DFT results

transition-state theory on rev-vdW-DF2//r2SCAN+rVV10 run on amorphous SiO2 with 4.1 OH/nm², HfCl4 adsorbed on a full inhibitor layer of butanoic acid (bound by nPrCOOH + OH* → C4H7O2* + H2O; 3.4 per nm²), less one molecule per cell,, in-plane cell area 1.45 nm² (remark: not checked against measurements; one patch of a glass that a learned potential made; the slab has a lower form; with estimated vibrations) finished: Arrhenius E_des for intact molecular desorption at 250 °C = 1.58 eV, lg(k_des/s⁻¹), molecular desorption, T = 150 °C = -0.9, lg(k_des/s⁻¹), molecular desorption, T = 250 °C = 2.7, lg(k_des/s⁻¹), molecular desorption, T = 350 °C = 5.2
PBEsol on r2SCAN+rVV10 geometries run on Na substituting for Li at a (11-20)-oriented 180° domain wall in R3c LiNbO3, Y domain wall, defect in charge state 0 at fractional (0.25, 0.25, 0.25) of the non-polar rhombohedral parent cell, 82 Å² of wall area per defect (remark: not checked against measurements) finished: barrier to the wall stepping through the defect in the more favourable direction = 0.121 eV, E_a for the wall step through the defect, harder direction = 0.171 eV, overall DW propagation barrier across the defect site (easier direction) = 0.196 eV, overall energy barrier for the domain wall to pass the defect, harder direction = 0.215 eV, domain-wall propagation barrier in the absence of the defect, at equal wall area = 0.172 eV
HSE06 on r2SCAN+rVV10 geometries run on Mg-doped antipolar orthorhombic Pbca ZrO2 with 3.12% Mg on the cation sites and 1.56% charge-compensating O vacancies on the O sites, on a (111) polar-phase template at -2% epitaxial strain, in its own energetically favored orientation, one Zr31MgO63 quasirandom configuration (remark: not checked against measurements) finished: highest occupied state relative to that of the polar Pca2_1 film (anion alignment) = -0.10 eV, CBO with respect to the polar Pca21 film, aligned at the anions = 0.01 eV
rev-vdW-DF2//r2SCAN+rVV10 run on fluorinated In2O3(111) surface of the bixbyite phase at a F coverage of 3.4 nm⁻², reaction In* + F* + SiI4(g) → InI* + SiFI3(g) at a top In atom (originally bonded to 3 O and 3 F), 1.78 nm² slab cell (remark: not checked against measurements) finished: reaction energy ΔE for taking up the ligand = -1.10 eV